Computed values

SCAN gives tetragonal Nb2CN (P4/mmm) a density of states within about 0.2 eV of the Fermi level of 0.438 states/eV per atom and a mean Fermi velocity of 7.929 10⁵ m/s.

PBEsol predicts that rhombohedral CSi3 (R3m) has a density of states within about 0.2 eV of the Fermi level of 0.222 states/eV per atom and a mean Fermi velocity of 7.904 10⁵ m/s.